hexagonal La₅B₃O₁₃ in P6₃/m, no. 176 / r²SCAN / shortest B–O bond length: 1.47 angstrom / shortest La–O bond length: 2.28 angstrom
tetragonal CsGa₃ in I4̄m2, no. 119 / r²SCAN / Ga–Ga nearest-neighbor distance: 2.46 angstrom / shortest Cs–Ga bond length: 3.69 angstrom / Cs–Cs nearest-neighbor distance: 3.74 angstrom
monoclinic CoAgSn₄ in C2/c, no. 15 / r²SCAN / shortest Co–Sn bond length: 2.62 angstrom / shortest Ag–Sn bond length: 2.84 angstrom
trigonal Ba₂Mg₁₂Sn₇ in P3̄, no. 147 / r²SCAN / shortest Mg–Sn bond length: 2.86 angstrom / shortest Ba–Sn bond length: 3.64 angstrom
orthorhombic CsFeBr₄ in Pnma, no. 62 / r2SCAN+U+rVV10 / shortest Fe–Br bond length: 2.34 angstrom / shortest Cs–Br bond length: 3.64 angstrom
tetragonal BaMg₂AuIn in I4mm, no. 107 / r²SCAN / shortest Mg–Au bond length: 2.80 angstrom / shortest Au–In bond length: 2.88 angstrom / shortest Ba–In bond length: 3.61 angstrom
Pd3PtSi2 in Pmc21 / r²SCAN / shortest Pd–Si bond length: 2.33 angstrom / shortest Pt–Si bond length: 2.45 angstrom
tetragonal Fr₂EuF₄ in I4/mmm, no. 139 / r²SCAN / shortest Eu–F bond length: 2.38 angstrom / shortest Fr–F bond length: 2.98 angstrom
monoclinic C₁₄H₁₃NO₇ in P2₁, no. 4 / r2SCAN+rVV10 / shortest C–H bond length: 1.08 angstrom / shortest C–O bond length: 1.21 angstrom / shortest O–N bond length: 1.23 angstrom / C–C nearest-neighbor distance: 1.35 angstrom
trigonal RbSrUCl₆ in P3̄1c, no. 163 / r2SCAN+U / shortest U–Cl bond length: 2.78 angstrom / shortest Sr–Cl bond length: 2.90 angstrom / shortest Rb–Cl bond length: 3.33 angstrom
CaNpCl6 in R-3 / r2SCAN+rVV10 / shortest Np–Cl bond length: 2.61 angstrom / shortest Ca–Cl bond length: 2.73 angstrom
tetragonal Cr₃Ga in P4/mmm, no. 123 / r²SCAN / Cr–Cr nearest-neighbor distance: 2.60 angstrom / shortest Cr–Ga bond length: 2.60 angstrom
tetragonal Sr₂Ir₃AuSn₄ in P4̄m2, no. 115 / r²SCAN / shortest Ir–Sn bond length: 2.61 angstrom / shortest Au–Sn bond length: 2.71 angstrom / shortest Sr–Sn bond length: 3.50 angstrom
MgCo2Al in P4/mmm / r²SCAN / shortest Co–Al bond length: 2.48 angstrom / shortest Mg–Co bond length: 2.66 angstrom
rhombohedral Pt₂CuGa₃ in R3̄c, no. 167 / r²SCAN / shortest Pt–Cu bond length: 2.53 angstrom / shortest Pt–Ga bond length: 2.54 angstrom
orthorhombic BaAg₂In₂ in Pnma, no. 62 / r²SCAN / shortest Ag–In bond length: 2.78 angstrom / shortest Ba–Ag bond length: 3.31 angstrom
trigonal NaLi₂CeSb₂ in P3̄m1, no. 164 / r²SCAN / shortest Li–Sb bond length: 2.81 angstrom / shortest Na–Li bond length: 2.97 angstrom / shortest Ce–Sb bond length: 3.31 angstrom
rhombohedral TiF in R3̄m, no. 166 / r2SCAN+U+rVV10 / shortest Ti–F bond length: 2.11 angstrom
tetragonal Sc₅FeCu₄ in P4/mmm, no. 123 / r²SCAN / shortest Sc–Fe bond length: 2.79 angstrom / shortest Sc–Cu bond length: 2.80 angstrom
orthorhombic NaBr₃ in Pnma, no. 62 / r2SCAN+rVV10 / Br–Br nearest-neighbor distance: 2.48 angstrom / shortest Na–Br bond length: 2.92 angstrom
orthorhombic Sr₂Cu₃Si in Pmm2, no. 25 / r²SCAN / shortest Cu–Si bond length: 2.34 angstrom / Cu–Cu nearest-neighbor distance: 2.46 angstrom / shortest Sr–Cu bond length: 3.17 angstrom / shortest Sr–Si bond length: 3.21 angstrom
tetragonal RbKSnBr₄ in I4mm, no. 107 / r2SCAN+rVV10 / shortest Sn–Br bond length: 2.85 angstrom / shortest K–Br bond length: 3.19 angstrom / shortest Rb–Br bond length: 3.29 angstrom
Ra2FeWO6 in I4/mmm / r2SCAN+U / shortest W–O bond length: 1.93 angstrom / shortest Fe–O bond length: 2.07 angstrom / shortest Ra–O bond length: 2.92 angstrom
monoclinic CsTl₅Br₆ in C2/m, no. 12 / r2SCAN+rVV10 / shortest Tl–Br bond length: 3.23 angstrom / shortest Cs–Br bond length: 3.47 angstrom
tetragonal Hf₂Pd₂InBi in I4̄2d, no. 122 / r²SCAN / shortest Hf–Pd bond length: 2.72 angstrom / shortest Pd–In bond length: 2.76 angstrom / shortest Pd–Bi bond length: 2.78 angstrom
trigonal Ca₃Co₂Cu₂As₄ in P3̄m1, no. 164 / r²SCAN / shortest Cu–As bond length: 2.35 angstrom / shortest Co–As bond length: 2.36 angstrom / shortest Ca–As bond length: 2.96 angstrom
orthorhombic V₆WRu in Amm2, no. 38 / r²SCAN / V–V nearest-neighbor distance: 2.55 angstrom / shortest V–Ru bond length: 2.56 angstrom / shortest V–W bond length: 2.56 angstrom
monoclinic TlPbMnBr₅ in C2/c, no. 15 / r2SCAN+U+rVV10 / shortest Mn–Br bond length: 2.51 angstrom / shortest Pb–Br bond length: 2.92 angstrom / shortest Tl–Br bond length: 3.18 angstrom
Na2RaSn in Pmmn / r²SCAN / Na–Na nearest-neighbor distance: 3.19 angstrom / shortest Na–Sn bond length: 3.27 angstrom / shortest Ra–Sn bond length: 3.74 angstrom
PdSe2S4Br2 in P-1 / r2SCAN+rVV10 / S–S nearest-neighbor distance: 2.03 angstrom / shortest Se–S bond length: 2.27 angstrom / shortest Pd–Se bond length: 2.41 angstrom / shortest Pd–Br bond length: 2.46 angstrom
monoclinic Zr₄Mn₃Ir in P2/m, no. 10 / r²SCAN / shortest Zr–Ir bond length: 2.81 angstrom / shortest Zr–Mn bond length: 2.81 angstrom
CsTlSiSeS2 in C2/m / r2SCAN+rVV10 / shortest Si–S bond length: 2.08 angstrom / shortest Si–Se bond length: 2.23 angstrom / shortest Tl–S bond length: 2.94 angstrom / shortest Cs–S bond length: 3.53 angstrom